Computed values

At the DFT-HSE06 level, a vanadium atom occupying an Al lattice site in ordered Ga₀.₇₅Al₀.₂₅P (P4̄3m) (atomically ordered alloy) (remark: less sure for a partly filled d or f shell; this method missed its lab check) shows a transition level above valence band (0/-1) of 1.73 eV and a transition level below conduction band (0/-1) of 0.56 eV. At the DFT-r2SCAN level, Sn at the (221)[11̄0] Σ9 STGB of fcc Rh (substituted for Rh, areal solute concentration 4.62 atoms/nm²) shows a shortest Sn-Sn distance of 2.69 Å, a shortest Sn-Rh distance of 2.69 Å, a Bader charge of the Sn solute of 0.72 e and an expansion normal to the boundary, relative to the clean one of 0.16 Å. According to RPBE//r²SCAN+rVV10, the etch step (*Si)GeH3 + H(g) → *Si• + GeH4(g) (H• breaking the last Ge-Si back bond, from the Ge side; once the site has reacted with 2 H2) on H-terminated Si₀.₅Ge₀.₅(100)-(2×1) with one H per dimer atom (initial-state d(Ge–H) = 1.53, 1.53, 1.54 Å, d(Ge–Si) = 2.40 Å, broken bond 2.40 Å, 1.22 nm² surface cell) (remark: r2SCAN+rVV10 missed its lab check on barriers; no saddle was found; one random arrangement of the alloy; semilocal DFT tends to lower or remove radicals' barriers) has an overall barrier (largest rise from any state to a later one, desorption included) of 0.07 eV. At the PBE0-D3(BJ)//ωB97X-D3(BJ) level, the gas-phase ion-pair formation e⁻ + Nb(NMe2)2 → Nb(NMe2)⁻ + NMe2⁺ (rearranged) + e⁻ (remark: not checked against measurements) shows a thermochemical threshold energy at 0 K of 8.95 eV.